DFT results

| Compound | Symmetry | System | Functional | Remark | Result | lab value |
|---|---|---|---|---|---|---|
| Ca2H3PO6 | #189 | - | r2SCAN | doubtful | mh* (harmonic average over directions) 1.738 m_e | - |
| ZrWO5 | #107 | - | PBEsol | doubtful | mh* (harmonic average over directions) 1.537 m_e | - |
| cubic perovskite CsCdF3 | Pm-3m | +3.6% uniaxial strain along [001] | PBEsol+D3(BJ) | doubtful | mh* (harmonic average over directions) 0.992 m_e | - |
| LiScIr4O8 | #216 | - | LDA | doubtful | mh* (harmonic average over directions) 7.888 m_e | - |
| WMoS2Se2 | #187 | - | GFN1-xTB (tight binding) | doubtful: it relaxed to a cell whose proportions differ from the given one's by over 8% | mh* (harmonic average over directions) 1.087 m_e; arithmetic mean of the Voigt and Reuss shear moduli 33.05 GPa; Young's modulus (Voigt–Reuss–Hill average) 82.72 GPa; c11 166.1 GPa; c12 30.76 GPa | - |
| Y2InGaO6 | #187 | - | PBEsol | - | mh* (harmonic average over directions) 1.156 m_e | - |
| SnC2O6 | C222 | - | PBE | - | mh* (harmonic average over directions) 2.505 m_e | - |
| YScAlInN4 | #8 | - | r2SCAN | - | mh* (harmonic average over directions) 0.682 m_e | - |
| PbZrS3 | #62 | -1.2% biaxial strain parallel to (010) | PBE | - | mh* (harmonic average over directions) 0.839 m_e; E_strained − E_unstrained 1.353 meV atom⁻¹; ⟨σ∥⟩ (tension positive) -0.631 GPa | - |
| alpha-GeTe | - | (11-20) biaxial strain, ε∥ = +1.6%, ε⊥ = 0 | PBEsol | - | mh* (harmonic average over directions) 0.153 m_e; E_strained − E_unstrained 4.283 meV atom⁻¹; ⟨σ∥⟩ (tension positive) 1.577 GPa | GeTe (R3m): hole mass = 0.3 m_e (2e+20 carriers per cm³, density-of-states) |
| Cd4Zn4STe7 | Cm | - | PBE | - | mh* (harmonic average over directions) 0.156 m_e | - |
| rutile TiO2 | P42/mnm | +2.4% biaxial strain in the (110) plane, other dimensions held | GFN1-xTB (tight binding) | - | mh* (harmonic average over directions) 0.849 m_e; E_strained − E_unstrained 12.22 meV atom⁻¹; ⟨σ∥⟩ (tension positive) 8.301 GPa | unstrained TiO2 (anatase, I41/amd): hole mass = 0.8 m_e (298 K) |